Calculated properties

LaYAl2O6 in R32
functional: PET-OMAD-S (machine-learned potential)
volume: 10.6 Å³/atom

ScTlS2 in P63/mmc, +2% biaxial strain in the (10-10) plane
functional: HSE06 hybrid DFT
calculated smallest direct gap: 2.772 eV

PbSrTi2O6 in P4/mmm, +4.5% shear strain between [110] and [001]
functional: CHGNet 0.3.0 (machine-learned potential)
energy relative to the unstrained cell: 4.662 meV/atom
shear stress: 3.129 GPa

monoclinic MgAl2S2Se2 in C2, lattice parameters set to MgGa2S2Se2 values
functional: PBE0@PBE
calculated band gap: 4.57 eV

tetragonal LiTaO3 (lithium metatantalate) in P4/mbm
functional: SevenNet-l3i5 (machine-learned potential)
energy relative to the Pnma structure: -18.42 meV/atom

monoclinic InGaScAlO6 in Cm, -1.2% equibiaxial strain in (001)
functional: r2SCAN meta-GGA
mean electron effective mass: 0.37 m_e

monoclinic TeCr3O8 in Pm
functional: PET-OMat-S (machine-learned potential)
lowest optical phonon at the zone centre (negative if imaginary): -60.02 cm⁻¹

rhombohedral RuFe3C4 in R3
functional: DFT-LDA
remark: doubtful: the gap is so narrow that the bands may be inverted
hole mass (harmonic mean over directions): 1.514 m_e

CaMn3V4O12 in Im-3
functional: PW91
density of states within about 0.4 eV of the Fermi level: 0.423 states/eV per atom
spin polarisation near the Fermi level: 79.58 %
largest spin moment on one atom: 3.866 μB

rhombohedral Ga6BSb7 in R3m
functional: PET-MAD-S 1.6 (machine-learned potential)
volume: 27.3 Å³/atom

tetragonal NiCu8Sb3 in I-4m2
functional: DFT (PBEsol)
remark: doubtful
density of states within about 0.4 eV of the Fermi level: 0.362 states/eV per atom

berlinite (aluminium orthophosphate) in P3_121, +0.8% equibiaxial strain in (0001)
functional: DFT (PBEsol)
lattice constant a: 5.027 Å
lattice constant c: 11.01 Å
density: 2.522 g/cm³
mean distance to the nearest neighbour: 1.570 Å
shortest distance from Al to its first shell of neighbours: 1.744 Å
longest distance from Al to its first shell of neighbours: 1.749 Å
experiment: unstrained AlPO4 (berlinite, P3121): density 2.64 g/cm³ (natural crystal); unstrained AlPO4 (berlinite, α-quartz type, P3121): a = 4.942, c = 10.97 Å